Relaxed structures from a DFT study of Ba on In's site in InAl3As4 (P-43m)

They can include metastable forms and reference structures, such as a clean host or a free molecule. Learned potentials proposed many of the starting structures, and made any amorphous part.

A periodic cell (Al18As24BaIn5, charge +3), relaxed in DD-RSH-CAM:
48
Lattice="-5.7807 -5.7807 5.7807 -5.7807 5.7807 5.7807 -5.7807 0 -11.5614" pbc="T T T"
As -7.301 1.448 -7.353
As -10.033 -1.591 -7.227
Ba -10.939 -5.241 -5.892
In -5.704 0.087 -5.846
Al -8.672 2.742 -5.769
Al -8.459 -2.755 -5.698
As -12.951 -1.58 -4.328
As -7.186 -1.307 -4.259
As -10.126 1.491 -4.265
As -9.395 -3.995 -3.564
Al -11.71 2.875 -2.968
Al -5.785 -2.801 -2.933
Al -3.001 -0.083 -2.916
Al -8.709 0.053 -2.877
Al -5.809 2.821 -2.89
Al -11.529 -2.808 -2.693
As -7.616 -4.093 -1.78
As -4.311 -1.537 -1.457
As -13.184 1.474 -1.513
As -7.323 1.515 -1.487
As -10.095 -1.346 -1.399
As -10.198 4.097 -1.444
Al -8.748 -2.783 0.045
In -5.8 0.02 -0.029
Al -8.744 2.803 0.027
In -11.645 0.102 0.055
As -13.032 -1.617 1.425
As -10.037 -4.249 1.504
As -7.285 -1.474 1.512
As -7.385 4.258 1.47
As -4.285 1.44 1.551
As -10.106 1.499 1.579
Al -5.764 -2.856 2.846
Al -2.851 -0.139 2.838
Al -5.927 2.784 2.817
Al -8.706 -0.013 2.907
Al -14.448 -0.444 2.974
As -4.112 3.949 3.991
As -7.567 -4.09 4.056
As -10.097 -1.537 4.238
As -7.354 1.472 4.294
In -5.759 0.008 5.716
In -11.573 -0.115 5.796
Al -8.641 2.923 5.807
Al -8.759 -2.878 5.858
As -7.189 4.359 7.129
As -10.1 1.489 7.236
Al -8.63 -0.069 8.541

A periodic cell (Al18As24BaIn5, charge -1), relaxed in HSE06 with forces of up to 0.16 eV/Å left:
48
Lattice="-5.7807 -5.7807 5.7807 -5.7807 5.7807 5.7807 -5.7807 0 -11.5614" pbc="T T T"
Al -8.72 -0.029 -8.608
As -7.228 1.48 -7.336
As -10.088 -1.495 -7.213
Al -8.61 -2.872 -5.766
In -5.75 -0.006 -5.831
Al -8.624 2.856 -5.833
In -11.573 0.008 -5.74
As -13.04 -1.516 -4.281
As -7.217 -1.473 -4.28
As -10.021 1.502 -4.287
As -9.902 -4.165 -4.191
As -13.446 3.826 -3.845
Al -11.481 -2.861 -2.893
Al -14.416 -0.035 -2.879
Al -8.637 0.006 -2.901
Al -2.892 0.051 -2.95
Al -11.525 2.798 -2.814
As -15.725 -1.603 -1.58
As -7.239 -4.253 -1.483
As -10.029 -1.459 -1.48
As -4.209 -1.496 -1.511
As -7.257 1.522 -1.526
As -10.011 4.27 -1.519
As -13.025 1.428 -1.427
In -5.745 0.012 -0.059
Al -8.637 -2.858 -0.01
Al -8.652 2.879 -0.001
In -11.542 -0.043 0.075
Ba -0.313 -0.101 0.162
As -10.064 -4.261 1.437
As -4.219 1.473 1.44
As -13.073 -1.536 1.522
As -7.241 -1.445 1.457
As -10.034 1.503 1.515
As -7.28 4.241 1.525
Al -5.749 -2.836 2.846
Al -11.532 -2.883 2.875
Al -14.403 0.043 2.901
Al -8.63 0.016 2.89
Al -11.518 2.907 2.896
Al -5.691 2.862 2.862
As -7.436 -4.051 4.045
As -10.084 -1.446 4.264
As -7.239 1.518 4.277
Al -8.674 -2.829 5.724
In -11.601 -0.026 5.805
Al -8.711 2.798 5.802
As -10.094 1.427 7.299

A periodic cell (Al18As24BaIn5, charge -1), relaxed in DD-RSH-CAM with forces of up to 0.15 eV/Å left:
48
Lattice="-5.7807 -5.7807 5.7807 -5.7807 5.7807 5.7807 -5.7807 0 -11.5614" pbc="T T T"
Al -8.72 -0.022 -8.606
As -7.23 1.488 -7.335
As -10.085 -1.492 -7.213
Al -8.61 -2.87 -5.77
In -5.752 -0.003 -5.827
Al -8.63 2.863 -5.833
In -11.576 0.012 -5.736
As -13.051 -1.518 -4.268
As -7.222 -1.474 -4.277
As -10.016 1.506 -4.283
As -9.902 -4.165 -4.197
As -13.46 3.812 -3.828
Al -2.893 0.054 -2.951
Al -11.478 -2.861 -2.892
Al -14.422 -0.026 -2.868
Al -8.634 0.009 -2.899
Al -11.518 2.804 -2.813
As -15.744 -1.581 -1.561
As -7.24 -4.25 -1.485
As -10.027 -1.457 -1.482
As -4.207 -1.492 -1.513
As -7.26 1.53 -1.525
As -10.008 4.277 -1.52
As -13.021 1.434 -1.428
In -5.745 0.017 -0.056
Al -8.631 -2.852 -0.01
Al -8.655 2.884 0
In -11.543 -0.042 0.078
Ba -0.327 -0.094 0.2
As -10.06 -4.251 1.436
As -4.216 1.482 1.445
As -13.077 -1.539 1.523
As -7.243 -1.441 1.464
As -10.034 1.509 1.518
As -7.282 4.242 1.528
Al -5.742 -2.832 2.843
Al -11.532 -2.881 2.876
Al -14.401 0.046 2.898
Al -8.633 0.021 2.892
Al -11.519 2.911 2.898
Al -5.69 2.871 2.868
As -7.429 -4.05 4.041
As -10.083 -1.445 4.263
As -7.239 1.523 4.274
Al -8.673 -2.829 5.722
In -11.605 -0.021 5.803
Al -8.71 2.802 5.797
As -10.09 1.431 7.298
